Computed values

Formula; Symmetry; Case; Functional; Remark; Result
zinc-blende ZnS; No. 216; P_Zn center, at the chemical-potential limit giving the lowest formation energy, Δμ(P) = 0 eV, Δμ(Zn) = -1.58 eV (elemental references); r2SCAN with HSE06 band edges; "an unsure finite-size correction; not checked against measurements"; "defect formation energy at the valence band maximum (q = +3) -0.67 eV; defect formation energy at the valence band maximum (q = -3) 11.94 eV"
reactant complex of the gas-phase protolysis Sc(Me-amd)Cp2 + HCl → Sc(Me-amd)CpCl + CpH; -; "singlet; Me-amd: N,N'-dimethylacetamidinate"; PBE0-D3(BJ)//ωB97X-D3(BJ); not checked against measurements; enthalpy at 298 K with respect to the infinitely separated reactants -39.3 kJ/mol
BN; F-43m; Fe on B's site, charge 0, spin 5/2, about Td symmetry; r2SCAN on HSE06 geometries; -; "N↑ − N↓ summed over all B atoms 0.17 electrons; N↑ − N↓ summed over all Fe atoms 3.79 electrons; N↑ − N↓ summed over all N atoms 1.03 electrons"
gaseous Cu(MeCp)2; -; name: bis(methylcyclopentadienyl)copper; binary-encounter-Bethe (BEB) theory on G0W0 levels//ωB97X-D3(BJ); not checked against measurements; "total electron impact ionisation cross-section at 8 eV 0.215 Å²; total electron impact ionisation cross-section at 10 eV 1.35 Å²; total electron impact ionisation cross-section at 12 eV 2.73 Å²; total electron impact ionisation cross-section at 15 eV 6.07 Å²; total electron impact ionisation cross-section at 20 eV 12.8 Å²; total electron impact ionisation cross-section at 30 eV 22.8 Å²"
α-cristobalite SiO2(101) with a single-silanol density of 4.9 nm⁻²; -; "band of the Si-O stretch of OH bonded to Si (mixed with the bend of OH bonded to Si; motion of the slab's own bonds; the lower in wavenumber of 2 such; one mode per cell) at the reacting site before the step O-MoCl4* + N2H4 → O-MoCl3(NHNH2)* + HCl (earlier: MoCl5 binds at O-H and loses Cl as HCl), 1.6 nm² per periodic cell"; r2SCAN+rVV10; -; "mean bond distance of the stretching bonds 1.624 Å; Cartesian force constant of the bonded pair projected onto the bond axis 27.0 eV/Å²; relative weight of the specified vibration in the band 44 %"
hexagonal La2O3; P-3m1; Al on La's site next to Sr on La's site, charge 0, spin 1/2, about C1 symmetry, nucleus: Al with 4 O at 1.79 to 1.81 Å, part of the defect, 3.36 Å from the atom with the most spin; DD-PBE0 on HSE06 geometries; "a lower, rearranged state exists; the isotropic part lacks core polarization"; "²⁷Al isotropic hyperfine coupling constant -4.47 MHz; ²⁷Al anisotropic hyperfine constant b (A∥ = a + 2b) 0.50 MHz"
the reaction NH3* → NH2* + H* on Ru(0001) precovered with 1.9 (MeCp) per nm²; -; 1.59 nm² cell; r2SCAN+rVV10//rev-vdW-DF2; not checked against measurements; reaction energy E_rxn, non-interacting separate adsorbates -0.46 eV
MoBr* on the Si-terminated hexagonal MoSi2(10-11) surface; -; -; RPBE//rev-vdW-DF2; the same calculation in rev-vdW-DF2 missed its lab check; formation energy w.r.t. Mo(s) + HBr(g) + H2(g) -0.99 eV
CHCHNH* → CHCHN* + H* on Co/Si-terminated CoSi2(110); -; -; RPBE//rev-vdW-DF2; not checked against measurements; reaction energy E_rxn, non-interacting separate adsorbates 0.35 eV
cubic CaF2; No. 225; Bi_Ca center, at the chemical-potential limit giving the lowest formation energy, Δμ(Bi) = 0 eV, Δμ(Ca) = -5.75 eV (elemental references); r2SCAN with HSE06 band edges; not checked against measurements; "defect formation energy at the valence band maximum (q = +1) -4.80 eV; defect formation energy at the valence band maximum (q = 0) 2.40 eV; defect formation energy at the valence band maximum (q = -1) 9.41 eV; defect formation energy at the valence band maximum (q = -2) 17.04 eV; midgap formation energy -0.08 eV"
amorphous Ga2O3 (a-Ga2O3); -; "O atom (bonded to 3 Ga; 3.89 Å from the defect) at an O vacancy (charge +2; the missing O was bonded to 3 Ga; nearest metals Ga at 1.9 Å, Ga at 2.4 Å, Ga at 2.7 Å, Ga at 3.0 Å and Ga at 3.2 Å)"; r2SCAN meta-GGA; "such values missed their lab check; a learned potential made the glass"; "nuclear quadrupole coupling constant C_Q of ¹⁷O 6.10 MHz; EFG tensor asymmetry 0.30"
8-formula-unit perovskite BaTiO3 cell containing 1 Mg in place of Ti and 1 vacant O site; -; most stable configuration found, fully relaxed, monoclinic Cm, pseudocubic a ≤ b ≤ c; PBEsol on r2SCAN+rVV10 geometries; not checked against measurements; "average a-axis dynamical effective charge of magnesium 2.89 e; mean Born effective charge Z*_bb of Mg 2.89 e; mean Z*_cc(Mg) 1.95 e; average a-axis dynamical effective charge of oxygen -2.95 e; mean Born effective charge Z*_bb of O -2.95 e; mean Z*_cc(O) -2.74 e"
cubic Al3Zr; No. 221; O_i–Va_Zr complex; LAK + defect scattering theory; not checked against measurements; dilute-limit defect resistivity per at.% 18.3 μΩ cm per at.%
rutile GeO2; No. 136; Sb_Ge–Va_Ge complex, lowest formation energy configuration for each q; HSE06 hybrid DFT; not checked against measurements; "relaxation volume at charge -2, Fermi level at the top of the valence band 12.5 Å3; relaxation volume in charge state -2 with the Fermi level at the conduction band minimum -4.4 Å3"
gas-phase dissociative electron attachment e⁻ + La(NH2)(OEt)2 → La(OEt)2 + NH2⁻; -; -; PBE0-D3(BJ)//ωB97X-D3(BJ); not checked against measurements; thermochemical threshold at 0 K 3.16 eV
transition state for the gas-phase ligand-exchange reaction MoO2F2 + SiH(CH3)3 → MoH(O)2F + SiF(CH3)3; -; on the singlet surface; ωB97X-D3(BJ); -; "length of the forming Si–F bond 1.94 Å; forming-bond Si-F Mayer BO 0.47"